Calculated properties

Task: estimate the HISS result for Mg$_{3}$Cd$_{2}$S$_{2}$Te$_{3}$ (R3m, No. 160) (+2% biaxial (0001) strain at constant perpendicular cell length).
Answer: calculated VBM–CBM gap 1.84 eV

Q: What does DFT (r2SCAN) give for TaSiP (P4/nmm, No. 129) (using the TaSiAs cell parameters)?
A: The mean NN distance is 2.604 Å and the mean P-site bond distance (CN = 9) is 2.824 Å.

Task: estimate the DFT (r2SCAN) result for InScN$_{2}$ (P4mm, No. 99) (remark: without LO-TO splitting).
Answer: ω$_{max}$(Γ) 641 cm-1

Q: What does DFT (PBEsol) give for Sn$_{4}$SiGe$_{5}$ (Imm2, No. 44)?
A: The volume per atom is 27.0 Å³ per atom.

Task: estimate the DFT (PBEsol) result for GaVHf (Imma, No. 74).
Answer: electronic density of states near the Fermi level (within about 0.2 eV) 0.920 states/eV per atom, G$_{H}$ 81.46 GPa, aggregate Young's modulus Y (VRH) 206.9 GPa, intraband plasma frequency ω$_{p}$ (isotropic average) 3.247 eV, orientationally averaged ρλ figure of merit 13.21 10⁻¹⁶ Ω m² and Hill-averaged Poisson ratio 0.270

Task: estimate the MACE-MPA-0 (machine-learned potential) result for PdTiZr (P4/nmm, No. 129).
Answer: B$_{0}$ 123 GPa

Task: estimate the BEEF-vdW result for Li2SnGeSe3S (Cm) (+1.6% biaxial strain in the (100) plane, other dimensions held).
Answer: strain energy per atom 3.076 meV per atom and avg. in-plane stress (+ = tension) 1.199 GPa

Task: estimate the TM result for CrTiNa$_{2}$Te$_{4}$ (P2/m, No. 10).
Answer: spin polarization near the Fermi level 98.61 % and largest local spin magnetic moment μ$_{spin}$ 3.196 Bohr magnetons

Q: What does BEEF-vdW give for PdHf (Cmcm, No. 63)?
A: The volume per atom is 18.9 Å³ per atom.

Task: estimate the DFT (r2SCAN) result for W2MoSi6 (C222).
Answer: ΔE$_{f}$ -0.30 eV atom⁻¹

Q: What does PET-OMat-S (machine-learned potential) give for Mo$_{5}$W$_{2}$V (I4/mmm, No. 139)?
A: The G$_{H}$ is 114.5 GPa, the aggregate Young's modulus Y (VRH) is 298.7 GPa, the C11 is 401.8 GPa, the C12 is 201.3 GPa, the C13 is 159.4 GPa and the C33 is 446.3 GPa.

Task: estimate the DFT (PBEsol) result for SnGe (Imm2, No. 44) (remark: without LO-TO splitting).
Answer: ω$_{max}$(Γ) 246 cm-1

Task: estimate the DFT (r2SCAN) result for CsOsF6 (R-3m).
Answer: softest optical mode frequency at q = 0 (negative if unstable) -37.71 cm-1

Task: estimate the DFT (PBEsol) result for Mg3Sc4Ti (P4/mmm).
Answer: ΔE$_{f}$ 0.00 eV atom⁻¹

Q: What does r2SCAN-L give for CsHO (Cmc21)?
A: The volume per atom is 18.3 Å³ per atom.

Task: estimate the DFT (r2SCAN) result for BiZnMgK$_{3}$O$_{6}$ (C2, No. 5) (remark: without LO-TO splitting).
Answer: ω$_{max}$(Γ) 546 cm-1

Task: estimate the DFT (r2SCAN) result for Au$_{3}$Mo$_{2}$Mg (P4/mmm, No. 123) (using the MgMo$_{2}$Rh$_{3}$ cell parameters).
Answer: mean NN distance 2.701 Å and mean Au-site bond distance (CN = 12) 2.747 Å

Task: estimate the HSEsol result for YAg2Si2 (Fmmm).
Answer: volume per atom 17.9 Å³ per atom

Task: estimate the r2SCAN+rVV10 result for Si3Ge2Sn (I-4m2).
Answer: volume per atom 22.9 Å³ per atom

Q: What does WC give for AlNi$_{2}$Ta (Fm-3m, No. 225)?
A: The volume per atom is 13.0 Å³ per atom.

Task: estimate the DFT (LDA) result for Ta$_{3}$Nb (Immm, No. 71) (pressure: 8 GPa).
Answer: softest optical mode frequency at q = 0 (negative if unstable) 110.6 cm-1

Task: estimate the DFT (LDA) result for Zr$_{2}$C (dizirconium carbide) (P-3m1, No. 164) (using the Nb$_{2}$C cell parameters) (remark: without LO-TO splitting).
Answer: ω$_{max}$(Γ) 644 cm-1

Q: What does vdW-DF-C09 give for AlPS2Se2 (C2) (remark: doubtful: it includes the strain energy of another functional's geometry)?
A: The ΔE$_{f}$ is -0.57 eV atom⁻¹.

Q: What does optB88-vdW give for RuMo (P-6m2, No. 187)?
A: The volume per atom is 14.9 Å³ per atom.

Task: estimate the SCAN result for ZrHfSi (Ima2, No. 46).
Answer: electronic density of states near the Fermi level (within about 0.4 eV) 0.455 states/eV per atom

Q: What does HSE06+BSE give for Li$_{3}$FrS$_{2}$ (P-3m1, No. 164) (+2% biaxial (10-10) strain at constant perpendicular cell length)?
A: The binding energy E$_{b}$ of the lowest-energy direct exciton is 0.956 eV and the 589 nm refractive index with excitonic contributions included is 2.105.

Task: estimate the DFT (LDA) result for AlInS$_{2}$ (C2/m, No. 12).
Answer: volume per atom 23.7 Å³ per atom

Q: What does WC give for ZnRh$_{2}$Nb (I4/mmm, No. 139)?
A: The volume per atom is 14.5 Å³ per atom.

Q: What does r2SCAN+D3(BJ) give for In$_{2}$K$_{2}$SiGe$_{3}$O$_{12}$ (P1, No. 1) (remark: doubtful: it includes the strain energy of another functional's geometry)?
A: The ΔE$_{f}$ is -2.13 eV atom⁻¹.

Q: What does DFT (r2SCAN) give for Cu5Si (P-62m)?
A: The volume per atom is 11.5 Å³ per atom.

Q: What does DFT (PBEsol) give for Al$_{4}$NbHf (F-43m, No. 216)?
A: The B$_{0}$ is 135 GPa.

Task: estimate the SG4 result for Hg$_{2}$Cd$_{4}$S$_{3}$TeSe$_{2}$ (Cm, No. 8) (remark: without LO-TO splitting).
Answer: ω$_{max}$(Γ) 280 cm-1